compound	system	method	remark	scatter (1σ) of the core-level Ga 2p binding-energy shift (over 6 sites where that is Ga) [eV]	scatter (1σ) of the core-level Zn 2p binding-energy shift (over 5 sites where that is Zn) [eV]
amorphous InGaZnO4	nearest metal to an H on metal at an O vacancy holding two H (charge +2)	r2SCAN ΔSCF	not checked against measurements; a learned potential made the glass; some sites include a lasting rearrangement of the glass	0.21	0.43